Calculated properties

MACE-MPA-0 (machine-learned potential) gives TiRhCuGa (F-43m) (in the TiRhCuSn lattice) (remark: without LO-TO splitting) a maximum zone-center phonon frequency (no LO-TO splitting) of 152 1/cm.

DFT (LDA) gives SrMg2H6 (P-31m) (under biaxial strain of -2.25% in the (11-20) plane) (remark: without LO-TO splitting) a maximum zone-center phonon frequency (no LO-TO splitting) of 1382 1/cm.